Calculated properties

According to HSE12, RhPt3In [Cmcm, No. 63] has a density of states within about 0.2 eV of the Fermi level of 0.554 states/eV per atom.
According to GAM, the NiSe(0001) surface [P63/m, No. 176] (7.5 Å thin film) has a density of states within about 0.2 eV of the Fermi level of 0.837 states/eV per atom.